First-principles data

NaBiHf2O6 in R3 by HSE06 hybrid DFT -> calculated largest spacing between adjacent energy levels near the Fermi level 4.584 eV, calculated highest occupied to lowest unoccupied eigenvalue gap 4.584 eV
HfPdAgAl in F-43m, (110) surface, 11.4 Å film by MS-PBEl -> calculated electronic band gap 0.00 eV
In2AlPSbAs in Pm, no. 6 by TPSSh -> calculated electronic band gap 0.59 eV
B1 indium arsenide, Mn at the In position, 1 in every 16 substituted by SevenNet-0 (machine-learned potential) -> energy of substitution -0.48 eV
(100) Ti3CN2 surface in P4/nmm, no. 129, 4.5 Å slab by GGA-PBEsol -> surface energy σ 3.46 J m⁻²
Hf3ZrIn4N8 in I4mm, no. 107 by HSE06 hybrid DFT -> electronic density of states near the Fermi level (within about 0.4 eV) 0.141 states/eV per atom
NaLa2TlSeS3 in Pm, no. 6 by HSE06 hybrid DFT -> calculated electronic band gap 2.27 eV
copper germanium sulfide (Cu2GeS3) in Imm2, no. 44, Na at the Cu position, 25% Na doping by PBEsol+D3(BJ) -> electronic density of states near the Fermi level (within about 0.4 eV) 0.135 states/eV per atom
Hf2ZrNi in P4/mmm, no. 123 by mBEEF -> electronic density of states near the Fermi level (within about 0.2 eV) 0.871 states/eV per atom, Fermi-surface average of vF 3.107 10⁵ m/s
MgCd5Se4Te2 in P3m1 by r2SCAN meta-GGA -> calculated largest spacing between adjacent energy levels near the Fermi level 0.710 eV, calculated highest occupied to lowest unoccupied eigenvalue gap 0.710 eV
RhSbO4 in P2_1/c, no. 14, Ti at the Sb position, 25% Ti doping by r2SCAN meta-GGA (remark: doubtful) -> calculated largest spacing between adjacent energy levels near the Fermi level 0.564 eV
Hf4Ni4Al2SbAs in I-4 by TASK (remark: doubtful) -> average electron effective mass 0.58 m_0
WMo2VTe8 in P-6m2, no. 187 by r2SCAN+rVV10 -> highest spin moment of any atom 1.240 μB
HfNi6Sb in P4/mmm, no. 123 by r2SCAN meta-GGA -> electronic density of states near the Fermi level (within about 0.4 eV) 0.518 states/eV per atom
HfSn2PtSe8 in Cm, no. 8, two-dimensional crystal, 2 monolayers by HSE06+D3 -> calculated electronic band gap 1.41 eV
Ta2V3Mo in R-3m, no. 166, Nb at the vanadium position, 1 in every 12 substituted by GGA-PBEsol -> energy of substitution 0.59 eV